First-principles data

## a-SiO2 (4.1 OH/nm²), C atom (in a molecule with no bond to the surface; bonded to 3 H and Si; one of 3 alike) of intact adsorbed SiMe3(NMe2), coverage = 0.69/nm2
PBEsol ΔSCF on r2SCAN+rVV10 geometries results
remark: its lab check passed, but had no case like this; one small patch, and a learned potential made the glass; the surface is metastable, as it has a lower form
C 1s binding energy (referenced to the vacuum level of the adsorbate-free surface, calibrated to one measured line): 289.44 eV